Task: estimate the r²SCAN result for NaRhS2 [P-3m1] (+1% uniaxial strain along [11-20]).
Answer: calculated direct gap Eg,dir 1.349 eV

Q: What does PBEsol give for CdO (cadmium monoxide) [#223]?
A: The Voigt–Reuss–Hill shear modulus is 13.59 GPa, the modulus of elasticity (Hill average) is 38.70 GPa, the C11 is 118.7 GPa, the C12 is 67.83 GPa and the C44 is 8.68 GPa.

Task: estimate the r²SCAN result for PdKRbBr4 [#47] (sheared by +2.25% between the [001] and [100] axes).
Answer: strain energy Es 0.379 meV atom⁻¹ and τ_shear 0.150 GPa

Q: What does r²SCAN give for Cu6PtIr [#123]?
A: The average volume per atom is 12.4 Å³/atom.

Task: estimate the AM05 result for Ba9Te2Se [#12].
Answer: density of states within about 0.4 eV of the Fermi energy 1.360 states/eV per atom

Task: estimate the PBEsol result for CdMg2TeSe2 [#9].
Answer: heat of formation -0.88 eV/atom

Task: estimate the HSE06 result for K2GeAs2 [Ibam].
Answer: calculated band gap 1.59 eV

Task: estimate the PET-OMAD-S+D3(BJ) (machine-learned potential) result for LiNbO3-type zinc metatitanate (-3% uniaxial deformation along [0001]).
Answer: strain energy Es 5.525 meV atom⁻¹ and σ_uniaxial (tensile > 0) -5.815 GPa

Q: What does LDA give for Mg3CdS4 [P-43m] (-2.25% uniaxial strain along [001])?
A: The calculated direct gap Eg,dir is 2.404 eV.

Q: What does r2SCANh give for IrLa6O12 [#148]?
A: The highest spin magnetic moment among all atomic sites is 1.460 μ_B.

Task: estimate the PBEsol result for TiAu2 [I4/mmm] (+0.8% uniaxial strain along [100]).
Answer: minimum optical phonon frequency ω_min at the Γ point (imaginary modes negative) 119.4 cm^-1

Task: estimate the PBEsol result for VTlCs2Se4 [#121].
Answer: Voigt–Reuss–Hill shear modulus 4.38 GPa, modulus of elasticity (Hill average) 12.14 GPa and Hill-averaged Poisson ratio 0.385

Q: What does HSE06 give for YBS3 [#12] (under biaxial strain of +2.25% in the (001) plane, other dimensions fixed)?
A: The calculated direct gap Eg,dir is 2.655 eV, the strain energy Es is 10.59 meV atom⁻¹ and the average in-plane stress (tensile positive) is 3.990 GPa.

Task: estimate the optB88-vdW result for InNiRuZr [#216].
Answer: average volume per atom 16.5 Å³/atom

Task: estimate the optB88-vdW result for VTiGe [#129] (sheared by +2.4% between the [001] and [110] axes).
Answer: density of states within about 0.2 eV of the Fermi energy 0.571 states/eV per atom

Q: What does OFR2 give for PdCoTi4 [#65]?
A: The heat of formation is -0.34 eV/atom.

Q: What does DD-r2SCANH give for ScOBr (scandium oxide bromide) [#74]?
A: The calculated band gap is 6.04 eV.

Task: estimate the HSE06 result for 1T-chromium disulfide.
Answer: calculated band gap 0.00 eV

Q: What does HSE06 give for CaAlGa3O7 [P1] (+2% uniaxial strain along [010], other dimensions held)?
A: The calculated direct gap Eg,dir is 4.634 eV, the strain energy Es is 2.589 meV atom⁻¹ and the σ_uniaxial (tensile > 0) is 3.143 GPa.

Task: estimate the WC result for Zn4Mo [#229].
Answer: average volume per atom 19.6 Å³/atom

Q: What does PBEsol give for CoPd2Si6 [P-3m1] (on the lattice of CoNi2Si6)?
A: The phonon-limited basal-plane resistivity at 300 K is 10.88 μΩ cm, the phonon contribution to the c-axis resistivity at 300 K is 15.35 μΩ cm, the EPC constant λ is 0.255 and the electronic MFP λe (T = 300 K) is 18.42 nm.

Q: What does PBEsol give for AgPt3Ca2 [#166]?
A: The average volume per atom is 18.8 Å³/atom.

Q: What does PBEsol give for ordered Mg0.5Zn0.5O [#160] ((0001)-plane biaxial strain: -1%)?
A: The minimum optical phonon frequency ω_min at the Γ point (imaginary modes negative) is 111.7 cm^-1, the Tr(κL)/3 at 300 K is 42.88 W/mK, the lattice contribution to the thermal conductivity normal to the c axis at 300 K is 48.56 W/mK, the lattice thermal conductivity κL along c at 300 K is 31.51 W/mK and the mean κ_lat of the monoisotopic crystal at T = 300 K is 46.88 W/mK.

Task: estimate the r2SCAN+rVV10 result for W3Se4Te2 [#164] (at the lattice parameters of Zr3Se4Te2).
Answer: density of states within about 0.2 eV of the Fermi energy 0.531 states/eV per atom

Q: What does r2SCAN+rVV10 give for Zr3SSeTe4 [#156] ((0001)-plane biaxial strain: +2%)?
A: The density of states within about 0.2 eV of the Fermi energy is 0.118 states/eV per atom, the strain energy Es is 6.574 meV atom⁻¹ and the average in-plane stress (tensile positive) is 1.938 GPa.

Q: What does PBEsol give for NdCsS2 [#194] (P = 2 GPa)?
A: The average volume per atom is 28.3 Å³/atom.

Task: estimate the HSE06 result for RuNb4 [#69].
Answer: density of states within about 0.2 eV of the Fermi energy 0.823 states/eV per atom

Task: estimate the CHGNet 0.3.0 (machine-learned potential) result for MnCa2O3 [#71].
Answer: average volume per atom 13.7 Å³/atom

Task: estimate the PBEsol result for Ti3MoC2N2 [Cmmm].
Answer: minimum optical phonon frequency ω_min at the Γ point (imaginary modes negative) 127.8 cm^-1, EPC constant λ 0.641 and electronic MFP λe (T = 300 K) 4.021 nm

Task: estimate the r²SCAN result for Ta3Ti [#63].
Answer: density ρ 13.79 g/cm³, average nearest-neighbor distance ⟨dNN⟩ 2.825 Å, cell length a 6.593 Å, b 9.310 Å, unit-cell parameter c 4.635 Å and mean distance between the Ta site and its first-shell neighbors 3.022 Å

Task: estimate the HISS+SOC result for SnMgBr6 [#148] ((0001)-plane biaxial strain: -1.5%).
Answer: calculated band gap 2.74 eV

Q: What does PET-OMat-S (machine-learned potential) give for Ta3Cr2 [R-3m]?
A: The C44 is 75.83 GPa, the Hill-averaged Poisson ratio is 0.376, the polycrystalline P-wave velocity is 4.476 km/s, the polycrystalline transverse sound velocity is 1.996 km/s and the elastic Debye temperature θD is 268.3 K.